Simulation summary

Crystal & Space group & Case & Functional & Remark & Quadrupole coupling constant C$_Q$(²⁷Al) [MHz] & Integrated spin magnetization in the atom's Voronoi volume [electrons] \\
\hline
wurtzite AlN & P63mc & vacancy of Al next to interstitial H, charge 0, spin 1, about Cs symmetry, nucleus: Al with 4 N at 1.84 to 1.92 Å, 4.55 Å from the atom with the most spin & PBEsol on HSE06 geometries & - & -4.63 & 0.005 \\
corundum (alumina) & - & Al-site Si (SiAl), charge 0, spin 1/2, about C3 symmetry, nucleus: Al with 6 O at 1.85 to 1.97 Å, 3.14 Å from the atom with the most spin, mean of 3 alike & r2SCAN on HSE06 geometries & this charge is never the stable one & 1.80 & 0.002 \\